Ac₃TaO₇ in #63 was studied in r²SCAN, where its heat of formation equals -3.60 eV/atom. Within r2SCAN+rVV10, Ba₆RhS₂Br₃ in #12 is found to have a heat of formation of -1.83 eV/atom. MnIrCuGa in F-43m was studied in r²SCAN, where its heat of formation equals -0.34 eV/atom. Within r²SCAN, Y₂Rh₂Si in #15 is found to have a heat of formation of -0.99 eV/atom. SrLa4Y3Se8 in R-3m was studied in r2SCAN+rVV10, where its heat of formation equals -2.18 eV/atom. Within r²SCAN, Mo₂CrSi₆ in #21 is found to have a heat of formation of -0.35 eV/atom. Y₂HfAs₃ in #139 was studied in r²SCAN, where its heat of formation equals -1.54 eV/atom. LaVN₂ in #5 was studied in r²SCAN, where its heat of formation equals -1.41 eV/atom. Within r²SCAN, Hf₂CrSi₂ in #127 is found to have a heat of formation of -0.64 eV/atom. Ru₂AlB₂ in #139 was studied in r²SCAN, where its heat of formation equals -0.41 eV/atom. Within r²SCAN, ScZn₂Ga₃ in #65 is found to have a heat of formation of -0.29 eV/atom. Cs2SbAs2 in Fmmm was studied in r2SCAN+rVV10, where its heat of formation equals -0.55 eV/atom. Within r²SCAN, Ni₄Al₃Si in #123 is found to have a heat of formation of -0.60 eV/atom. Within r²SCAN, SrPa2F11 in Ibam is found to have a heat of formation of -4.14 eV/atom. Within r2SCAN+rVV10, Ba₂AuSb in #123 is found to have a heat of formation of -1.00 eV/atom. Fr3LiPb4 in Cmcm was studied in r²SCAN, where its heat of formation equals -0.36 eV/atom. Within r²SCAN, Ti3MoPt in Cmcm is found to have a heat of formation of -0.57 eV/atom. Within r²SCAN, CuAuSe₃S in #11 is found to have a heat of formation of -0.11 eV/atom. SrAl₂Si₂ in #164 was studied in r²SCAN, where its heat of formation equals -0.36 eV/atom. Within r²SCAN, Mg₄TiPd₅ in #123 is found to have a heat of formation of -0.68 eV/atom. Within r2SCAN+rVV10, SrGa₂Te₄ in #87 is found to have a heat of formation of -0.79 eV/atom. Within r²SCAN, KGd₂AgS₄ in #63 is found to have a heat of formation of -1.83 eV/atom. La₈Co₄In in #12 was studied in r²SCAN, where its heat of formation equals -0.06 eV/atom. Within r²SCAN, LiTaAs2O6 in C2 is found to have a heat of formation of -2.03 eV/atom. Within r²SCAN, Y₂MgIn in #225 is found to have a heat of formation of -0.42 eV/atom. Within r²SCAN, AgHg3SbO6 in R-3c is found to have a heat of formation of -0.74 eV/atom. Within r2SCAN+rVV10, Rb₂EuMgBi₂ in #115 is found to have a heat of formation of -0.72 eV/atom. TlInRe2O8 in P-3m1 was studied in r²SCAN, where its heat of formation equals -1.57 eV/atom. Ba₁₀N₅ClF₄ in #166 was studied in r²SCAN, where its heat of formation equals -1.89 eV/atom. Ti₂NbIr in #131 was studied in r²SCAN, where its heat of formation equals -0.60 eV/atom. Within r²SCAN, TbTaO4 in C2/c is found to have a heat of formation of -3.57 eV/atom. Within r2SCAN+U+rVV10, CsCaMnBr₅ in #15 is found to have a heat of formation of -1.82 eV/atom.